Simulation summary

We ran phonons alone in r2SCAN, at 300 K on Au$_{2}$InSb (gold indium antimonide) (P$\bar{6}$m2) and found that its electron MFP at 300 K from r²SCAN is 8.7 nm. When the Ti-V-Tc compound TiVTc$_{2}$ (Fm$\bar{3}$m) is calculated with phonons alone in r2SCAN, at 300 K, the electron MFP at 300 K from r²SCAN is 8.8 nm. When the Mg-Hf-Ir compound MgHfIr$_{2}$ (Fm$\bar{3}$m) is calculated with phonons alone in r2SCAN, at 300 K, the electron MFP at 300 K from r²SCAN is 121.9 nm. When the Lu-Ag compound LuAg$_{4}$ (I4/m) is calculated with phonons alone in r2SCAN, at 300 K, the electron MFP at 300 K from r²SCAN is 19.3 nm. We ran phonons alone in r2SCAN, at 300 K on the Rb-Au compound RbAu$_{5}$ (P6/mmm) and found that its electron MFP at 300 K from r²SCAN is 14.5 nm. We ran phonons alone in r2SCAN, at 300 K on LuB4 (P4/mbm) and found that its electron MFP at 300 K from r²SCAN is 15.3 nm. We ran phonons alone in r2SCAN, at 300 K on Sc$_{3}$O$_{4}$ (scandium oxide) (Pm$\bar{3}$m) and found that its electron MFP at 300 K from r²SCAN is 10.4 nm. We ran phonons alone in r2SCAN, at 300 K on the Ni-Pt-Zn compound Ni$_{3}$PtZn$_{4}$ (Pmmm) and found that its electron MFP at 300 K from r²SCAN is 27.3 nm. We ran phonons alone in r2SCAN, at 300 K on the Cu-Be-Al compound CuBe$_{3}$Al$_{2}$ (P6$_{3}$/mmc) and found that its electron MFP at 300 K from r²SCAN is 12.8 nm. We ran phonons alone in r2SCAN, at 300 K on Ti2V3C5 (R-3m) and found that its electron MFP at 300 K from r²SCAN is 2.1 nm. When Hf2TiC3 (P-3m1) is calculated with phonons alone in r2SCAN, at 300 K, the electron MFP at 300 K from r²SCAN is 20.7 nm. We ran phonons alone in r2SCAN, at 300 K on HfZrN2 (R-3m) and found that its electron MFP at 300 K from r²SCAN is 4.3 nm.